DFT results

formula & symmetry & theory & remark & net magnetization [μB per atom] \\
\hline
TbMoO4Cl & C2/m & HSE06 hybrid DFT & 4f moments left out & 0.00 \\